With DFT-r2SCAN, we obtain for P impurity at a Σ19 [1-10](331) symmetric tilt GB in fcc Cu (substituting on the most compressed Cu site, one solute atom per 1.11 nm²) (remark: this method missed its lab check) a segregation energy from a substitutional site in bulk Cu (negative if bound) of -0.08 eV.